LAK on r2SCAN geometries predicts that an O atom (bonded to 2 In, 1 Ga and 1 Zn; 3.31 Å from the defect) at an O vacancy (charge +2; the missing O was bonded to 2 In, 1 Ga and 1 Zn; nearest metals Ga at 1.6 Å, Zn at 2.1 Å, In at 2.6 Å, In at 2.8 Å and Zn at 3.4 Å) in amorphous phase of In-Ga-Zn-O with 2:1:2 cation stoichiometry (remark: such values missed their lab check; a learned potential made the glass) has a ¹⁷O quadrupole coupling C_Q (eQV_zz/h) of -3.29 MHz.
rev-vdW-DF2 predicts that the reaction AlH2(N(CH3)3)* → AlH2* + N(CH3)3* on Al/Cu-terminated θ-CuAl2(101) (remark: this method puts whole depositions too far uphill) has an energy change of the surface reaction, each species adsorbed on its own of 0.15 eV.